First-principles data

With r2SCAN+rVV10, we obtain for SrIn2I4 (space group C2/m) (ε_biax = -2.4% in the (010) plane) a longest distance from I to its first shell of neighbours of 3.607 Å and a strain normal to the (010) plane of 2.146 %.